Computed values

We ran HSE06 (partly with r2SCAN force constants) + T-matrix and Boltzmann transport on gallium-site aluminum in rhombohedral GaInZnO₄ in R3m, no. 160 (ordered model, neutral, averaged over directions) (remark: the same calculation in r2SCAN missed its lab check; the real, disordered material conducts heat much less well) and found that its defect concentration at which κ_latt(300 K) is 10% below its defect-free value is 4.6e+20 per cm³.
When the reaction O-H* + HfCp(OMe)3 → O-Hf(C5H5)(OMe)2* + MeOH (HfCp(OMe)3 = (cyclopentadienyl)trimethoxohafnium) at a full inhibitor layer of bis(dimethylamino)dimethylsilane (bound by SiMe2(NMe2)2 + H* → SiC4H12N* + C2H7N; 2.1 per nm²) on amorphous SiO2 with 4.1 OH per nm² (1.45 nm² cell) is calculated with rev-vdW-DF2//r2SCAN+rVV10 (remark: not checked against measurements; one patch of a glass that a learned potential made; the slab has a lower form), the apparent activation energy relative to the separated reactants is 0.17 eV, the reaction barrier from the adsorbed state is 0.78 eV, the shift of the transition-state energy by the inhibitor, inhibited less uninhibited surface, each at its best site is 1.17 eV, the energy change of reaction from isolated reactants to adsorbed products is -0.30 eV and the reaction energy from the separated reactants to the separated products is 0.05 eV.
We ran a mean-field microkinetic model on RPBE//rev-vdW-DF2 (worse than guessing on published processes) on thermal ALD of Ru on Ru(0001) from Ru(PhEt)(chd), then HCHO (doses: 10 Pa for 2 s then 100 Pa for 10 s, with 5 s purges, PhEt: ethylbenzene, chd: 1,3-cyclohexadiene) (remark: this model missed its lab check; the model has no sink for the precursor's carbon, so any that stays limits growth; no growth of Ru, with solid C favoured; that may be false, as this functional puts deposition too far uphill) and found that its net GPC (Ru, 100 °C) is 0.00 atoms/nm², its net GPC (Ru, 300 °C) is 0.00 atoms/nm² and its net GPC (Ru, 400 °C) is 0.00 atoms/nm².